formula  symmetry  functional  result
MgSc$_{3}$N  C2/m  r2SCAN meta-GGA  states at the Fermi level per eV per atom of its element (Sc 3d) 1.08; states at the Fermi level per eV per atom of its element (N 2p) 0.048
LaMnRuSi2  I-4m2  r2SCAN meta-GGA  states at the Fermi level per eV per atom of its element (La 5d) 0.37; states at the Fermi level per eV per atom of its element (La 4f) 0.047; states at the Fermi level per eV per atom of its element (Mn 3d) 0.23; states at the Fermi level per eV per atom of its element (Ru 4d) 0.38; states at the Fermi level per eV per atom of its element (Si 3p) 0.13
HfTi3Zn2  P4mm  r2SCAN meta-GGA  states at the Fermi level per eV per atom of its element (Hf 5d) 0.70; states at the Fermi level per eV per atom of its element (Ti 3d) 1.13; states at the Fermi level per eV per atom of its element (Zn 3d) 0.019
NdMgNi4H7  F-43m  r2SCAN meta-GGA  states at the Fermi level per eV per atom of its element (Nd 5d) 0.41; states at the Fermi level per eV per atom of its element (Ni 3d) 0.86; states at the Fermi level per eV per atom of its element (H 1s) 0.071
Al$_{3}$Zn$_{3}$Mg  P6$_{3}$/m  r2SCAN meta-GGA  states at the Fermi level per eV per atom of its element (Zn 3d) 0.012; states at the Fermi level per eV per atom of its element (Al 3p) 0.32
SnPd$_{5}$Te  P4/mmm  r2SCAN meta-GGA  states at the Fermi level per eV per atom of its element (Pd 4d) 0.47; states at the Fermi level per eV per atom of its element (Sn 5s) 0.061; states at the Fermi level per eV per atom of its element (Sn 5p) 0.75; states at the Fermi level per eV per atom of its element (Te 5s) 0.13; states at the Fermi level per eV per atom of its element (Te 5p) 0.60
Ni4As3Se5  R3  r2SCAN meta-GGA  states at the Fermi level per eV per atom of its element (Ni 3d) 0.58; states at the Fermi level per eV per atom of its element (As 4s) 0.064; states at the Fermi level per eV per atom of its element (As 4p) 0.24; states at the Fermi level per eV per atom of its element (Se 4p) 0.27
Mg$_{5}$Y$_{4}$  I4/mmm  r2SCAN meta-GGA  states at the Fermi level per eV per atom of its element (Y 4d) 0.98
Ba2CuIn3  Cm  r2SCAN meta-GGA  states at the Fermi level per eV per atom of its element (Ba 5d) 0.74; states at the Fermi level per eV per atom of its element (Cu 3d) 0.12; states at the Fermi level per eV per atom of its element (In 5s) 0.051; states at the Fermi level per eV per atom of its element (In 5p) 0.69
RhNbTa$_{14}$  Cmmm  r2SCAN meta-GGA  states at the Fermi level per eV per atom of its element (Ta 5d) 0.89; states at the Fermi level per eV per atom of its element (Nb 4d) 0.97; states at the Fermi level per eV per atom of its element (Rh 4d) 0.37
Sr3Zn4Sn2  C2/m  r2SCAN meta-GGA  states at the Fermi level per eV per atom of its element (Sr 4d) 0.52; states at the Fermi level per eV per atom of its element (Zn 3d) 0.005; states at the Fermi level per eV per atom of its element (Sn 5s) 0.011; states at the Fermi level per eV per atom of its element (Sn 5p) 0.23
BaZrSb2  R-3m  r2SCAN+rVV10  states at the Fermi level per eV per atom of its element (Ba 5d) 0.17; states at the Fermi level per eV per atom of its element (Zr 4d) 0.28; states at the Fermi level per eV per atom of its element (Sb 5s) 0.002; states at the Fermi level per eV per atom of its element (Sb 5p) 0.14
ZnIr$_{2}$La$_{2}$  C2/c  r2SCAN meta-GGA  states at the Fermi level per eV per atom of its element (La 5d) 0.42; states at the Fermi level per eV per atom of its element (La 4f) 0.045; states at the Fermi level per eV per atom of its element (Ir 5d) 0.23; states at the Fermi level per eV per atom of its element (Zn 3d) 0.008
Ni9Ga2Al  P4/mmm  r2SCAN meta-GGA  states at the Fermi level per eV per atom of its element (Ni 3d) 0.55; states at the Fermi level per eV per atom of its element (Ga 4s) 0.11; states at the Fermi level per eV per atom of its element (Ga 4p) 0.14; states at the Fermi level per eV per atom of its element (Al 3p) 0.13
Al$_{3}$RhCo$_{2}$  P4/mmm  r2SCAN meta-GGA  states at the Fermi level per eV per atom of its element (Co 3d) 0.33; states at the Fermi level per eV per atom of its element (Rh 4d) 0.15; states at the Fermi level per eV per atom of its element (Al 3p) 0.10
Co$_{15}$Fe$_{2}$La$_{2}$  R$\bar{3}$m  r2SCAN meta-GGA  states at the Fermi level per eV per atom of its element (La 5d) 0.47; states at the Fermi level per eV per atom of its element (La 4f) 0.071; states at the Fermi level per eV per atom of its element (Fe 3d) 0.40; states at the Fermi level per eV per atom of its element (Co 3d) 0.68
Cr3CAs  Cmcm  r2SCAN meta-GGA  states at the Fermi level per eV per atom of its element (Cr 3d) 0.43; states at the Fermi level per eV per atom of its element (C 2p) 0.089; states at the Fermi level per eV per atom of its element (As 4s) 0.010; states at the Fermi level per eV per atom of its element (As 4p) 0.10
Au$_{4}$Ag$_{7}$Sb  C2/m  r2SCAN meta-GGA  states at the Fermi level per eV per atom of its element (Ag 4d) 0.043; states at the Fermi level per eV per atom of its element (Au 5d) 0.070; states at the Fermi level per eV per atom of its element (Sb 5s) 0.038; states at the Fermi level per eV per atom of its element (Sb 5p) 0.56
AlMn$_{4}$Mo  F$\bar{4}$3m  r2SCAN meta-GGA  states at the Fermi level per eV per atom of its element (Mo 4d) 0.62; states at the Fermi level per eV per atom of its element (Mn 3d) 0.61; states at the Fermi level per eV per atom of its element (Al 3p) 0.18
AlNi$_{2}$Y  P6$_{3}$/mmc  r2SCAN meta-GGA  states at the Fermi level per eV per atom of its element (Y 4d) 0.50; states at the Fermi level per eV per atom of its element (Ni 3d) 0.34; states at the Fermi level per eV per atom of its element (Al 3p) 0.54
Sr2TaIr4Ge3  P-4m2  r2SCAN meta-GGA  states at the Fermi level per eV per atom of its element (Sr 4d) 0.48; states at the Fermi level per eV per atom of its element (Ta 5d) 0.96; states at the Fermi level per eV per atom of its element (Ir 5d) 0.47; states at the Fermi level per eV per atom of its element (Ge 4s) 0.037; states at the Fermi level per eV per atom of its element (Ge 4p) 0.37
In$_{2}$ZnIr$_{2}$  C2/c  r2SCAN meta-GGA  states at the Fermi level per eV per atom of its element (Ir 5d) 0.55; states at the Fermi level per eV per atom of its element (Zn 3d) 0.018; states at the Fermi level per eV per atom of its element (In 5s) 0.051; states at the Fermi level per eV per atom of its element (In 5p) 0.24
AlCrHf$_{2}$  P4/mmm  r2SCAN meta-GGA  states at the Fermi level per eV per atom of its element (Hf 5d) 0.44; states at the Fermi level per eV per atom of its element (Cr 3d) 1.25; states at the Fermi level per eV per atom of its element (Al 3p) 0.18
Y$_{6}$LaTe$_{8}$  Fm$\bar{3}$m  r2SCAN+rVV10  states at the Fermi level per eV per atom of its element (La 5d) 0.88; states at the Fermi level per eV per atom of its element (La 4f) 0.079; states at the Fermi level per eV per atom of its element (Y 4d) 0.64; states at the Fermi level per eV per atom of its element (Te 5s) 0.004; states at the Fermi level per eV per atom of its element (Te 5p) 0.067
Fe$_{8}$NbTa$_{3}$  R3m  r2SCAN meta-GGA  states at the Fermi level per eV per atom of its element (Ta 5d) 1.44; states at the Fermi level per eV per atom of its element (Nb 4d) 1.79; states at the Fermi level per eV per atom of its element (Fe 3d) 0.61
MnCrWV  F$\bar{4}$3m  r2SCAN meta-GGA  states at the Fermi level per eV per atom of its element (V 3d) 0.36; states at the Fermi level per eV per atom of its element (W 5d) 0.25; states at the Fermi level per eV per atom of its element (Cr 3d) 0.33; states at the Fermi level per eV per atom of its element (Mn 3d) 0.30
Nb4VRu  P4/mmm  r2SCAN meta-GGA  states at the Fermi level per eV per atom of its element (Nb 4d) 0.68; states at the Fermi level per eV per atom of its element (V 3d) 1.20; states at the Fermi level per eV per atom of its element (Ru 4d) 0.41
InAgYGd  F$\bar{4}$3m  r2SCAN meta-GGA  states at the Fermi level per eV per atom of its element (Gd 5d) 0.73; states at the Fermi level per eV per atom of its element (Gd 4f) 0.016; states at the Fermi level per eV per atom of its element (Y 4d) 0.73; states at the Fermi level per eV per atom of its element (Ag 4d) 0.067; states at the Fermi level per eV per atom of its element (In 5s) 0.009; states at the Fermi level per eV per atom of its element (In 5p) 0.31
Cr5SnS8  Cm  r2SCAN meta-GGA  states at the Fermi level per eV per atom of its element (Cr 3d) 0.27; states at the Fermi level per eV per atom of its element (Sn 5s) 0.023; states at the Fermi level per eV per atom of its element (Sn 5p) 0.41; states at the Fermi level per eV per atom of its element (S 3p) 0.065
BiAu$_{4}$Pd$_{3}$  I4/mmm  r2SCAN meta-GGA  states at the Fermi level per eV per atom of its element (Pd 4d) 0.37; states at the Fermi level per eV per atom of its element (Au 5d) 0.10; states at the Fermi level per eV per atom of its element (Bi 6s) 0.044; states at the Fermi level per eV per atom of its element (Bi 6p) 0.47
VTiSi  Pnma  r2SCAN meta-GGA  states at the Fermi level per eV per atom of its element (Ti 3d) 0.72; states at the Fermi level per eV per atom of its element (V 3d) 0.86; states at the Fermi level per eV per atom of its element (Si 3p) 0.11
RhPd$_{2}$Sb  P4/mmm  r2SCAN meta-GGA  states at the Fermi level per eV per atom of its element (Pd 4d) 0.26; states at the Fermi level per eV per atom of its element (Rh 4d) 0.56; states at the Fermi level per eV per atom of its element (Sb 5s) 0.009; states at the Fermi level per eV per atom of its element (Sb 5p) 0.11